DFT results

1. InGaZnO4 (space group R3m), (11-20) surface, 6.6 Å film: DFT (PBEsol) valence band maximum below the vacuum level 6.38 eV
2. PtSSe, sheet: DFT (PBEsol) (remark: doubtful) valence band maximum below the vacuum level 6.34 eV
3. InTe (space group P-6m2), sheet, 1 layer: DFT (PBEsol) valence band maximum below the vacuum level 5.45 eV
4. (100)-oriented ordered Mg₀.₂Cd₀.₈S₀.₂Se₀.₈ surface (space group Imm2), film thickness 6.4 Å: DFT (PBEsol) valence band maximum below the vacuum level 5.59 eV
5. (100)-oriented GeSe₂ surface (space group Fdd2), film thickness 12.8 Å: DFT (PBE) valence band maximum below the vacuum level 5.42 eV
6. Bi₂S₂Se, two-dimensional (2D) nanosheet: DFT (PBE) (remark: doubtful) valence band maximum below the vacuum level 6.05 eV
7. CdP₂SnS₆ (space group R3̄), two-dimensional (2D) nanosheet, 3-layer: HSE06@PBE valence band maximum below the vacuum level 5.97 eV
8. MnBiSbTe₄ (space group R3m), two-dimensional (2D) nanosheet, 2-layer: SCAN valence band maximum below the vacuum level 4.48 eV
9. (010)-oriented ordered AlP₀.₅As₀.₂₅Sb₀.₂₅ surface (space group Cm), film thickness 4.1 Å: r2SCAN+rVV10 valence band maximum below the vacuum level 5.93 eV
10. Sb₃GaSe₄Te₂, two-dimensional (2D) nanosheet: r2SCAN meta-GGA (remark: doubtful) valence band maximum below the vacuum level 5.16 eV
11. CuBiOTe (space group P4/nmm), (100) surface, 8.1 Å film: DFT-LDA valence band maximum below the vacuum level 4.14 eV
12. (112̄0)-oriented BeZn₃S₃Se surface (space group P3m1), film thickness 9.4 Å: PBE+D3(BJ) valence band maximum below the vacuum level 5.77 eV